Simulation summary

CrF6Ni in R-3 by rMS-RPBEl (remark: doubtful: it includes the strain energy of another functional's geometry) => heat of formation -2.07 eV atom⁻¹
AuGaLiSc in F-43m by DFT (PBEsol) => effective mass of electrons 0.91 m0